Computed values

| crystal | functional | closest C(ads)–Ta(surf) contact [Å] | r(C–H) within the adsorbate [Å] |
|---|---|---|---|
| CH adsorbed on the nitrogen-terminated (10-11) face of epsilon-phase TaN | rev-vdW-DF2 | 2.17 | 1.10 |